Calculated properties

According to DFT (r2SCAN), MgScZr2O5N [P1] has a heat of formation of -3.19 eV atom⁻¹.